Crystal  Symmetry  System  Method  Remark  Activation energy for vacancy-mediated diffusion at equilibrium, referenced to the most stable site [eV]
aluminum (Al)  Fm-3m  Co dissolved  RPBE on r2SCAN geometries  the same calculation in r2SCAN missed its lab check on differences between solutes  1.84
Ta  Im-3m  dissolved Hf  PBEsol on r2SCAN geometries  the same calculation in r2SCAN missed its lab check on differences between solutes  3.69
elemental silver (Ag)  Fm-3m  Si dissolved  r2SCAN  this method missed its lab check on differences between solutes  1.16
Zr  P63/mmc  dissolved Y  PBEsol on r2SCAN geometries  the same calculation in r2SCAN missed its lab check on differences between solutes  2.62
rhodium metal (Rh)  Fm-3m  Bi dissolved  RPBE on r2SCAN geometries  the same calculation in r2SCAN missed its lab check on differences between solutes  2.94
W  Pm-3n  dissolved Hf  RPBE on r2SCAN geometries  the same calculation in r2SCAN missed its lab check on differences between solutes  6.43
ruthenium metal (Ru)  P63/mmc  Rh dissolved  RPBE on r2SCAN geometries  the same calculation in r2SCAN missed its lab check on differences between solutes  4.69
Re  P63/mmc  dissolved In  r2SCAN  this method missed its lab check on differences between solutes  4.72
Mo  Im-3m  dissolved K  optB86b-vdW on r2SCAN geometries  the same calculation in r2SCAN missed its lab check on differences between solutes  3.69
hafnium (Hf)  P63/mmc  Y dissolved  RPBE on r2SCAN geometries  the same calculation in r2SCAN missed its lab check on differences between solutes  3.06
iridium (Ir)  Fm-3m  Y dissolved  PBEsol on r2SCAN geometries  the same calculation in r2SCAN missed its lab check on differences between solutes  4.08